Simulation summary

Compound	System	Method	Remark	Result
H-terminated Si(111) (one H per surface Si) after addition of 2.6 HF per nm²	recoil ejection of Si2HF3 from the surface, kick along the outward normal to the group Si2HF3 as a whole, which has 2 Si-Si bonds to the surface and whose Si lies 2.96 Å below the highest atom, 1.15 nm² cell at 0 K	DFT-r2SCAN	this method missed its lab check on differences between elements' cohesive energies	unrelaxed removal energy of neutral Si2HF3 (all atoms fixed) 5.04 eV
rearranged amorphous HfO2 with F	recoil ejection of O from the surface, kick along the outward normal to the O atom, which has 2 O-Hf bonds to the surface and lies 2.49 Å below the highest atom, 1.19 nm² cell at 0 K	PBEsol on r2SCAN geometries	not checked against measurements; a learned potential made the glass	frozen-geometry removal energy E_rem of neutral O 10.48 eV